| crystal | space group | system | functional | remark | result |
|---|---|---|---|---|---|
| CdZn3Se3Te | Pmm2 | - | Stillinger-Weber (force field) | without LO-TO splitting | highest optical phonon frequency at Γ 319 cm⁻¹ |
| Sr4ZnCdAs4 | Cm, no. 8 | - | r2SCAN | - | atomic volume 28.2 Å3/atom |
| Ta2Pb | I4/mmm, no. 139 | - | SOGGA | without LO-TO splitting | highest optical phonon frequency at Γ 165 cm⁻¹ |
| Pt2AgSn | Fm-3m, no. 225 | - | HSE06 | - | min. optical phonon freq. at Γ (imag. as negative) 84.78 cm⁻¹ |
| AlB5N6 | P3m1 | at 2.5 GPa | DD-RSH-CAM | - | theoretical energy band gap 5.60 eV |
| TiCu3 | I4/mmm | on the lattice of TiAl3 | PBEsol | - | N(E) within ~0.2 eV of EF 0.980 states/eV per atom; mean Fermi velocity ⟨vF⟩ 2.420 10⁵ m/s; spin polarisation of the electronic states near the Fermi level 20.86 %; maximum atom-resolved spin moment 0.404 μB |
| MgHf2C | R3m, no. 160 | - | PBEsol | without LO-TO splitting | highest optical phonon frequency at Γ 612 cm⁻¹ |
| Hf2GeC | P4/mmm | - | r2SCAN | - | N(E) within ~0.4 eV of EF 0.159 states/eV per atom |